* parallel GaSe bilayer along the AbbA BccB → AbbA CaaC sliding path, at +2% biaxial strain, sites lettered from the bottom, anions in capitals: LDA (remark: not checked against measurements) shear domain-wall energy per unit length in the FK model 0.721 eV/nm, tensile domain wall energy (Frenkel-Kontorova model) 1.138 eV/nm, tensile domain wall thickness in the FK model 6.11 nm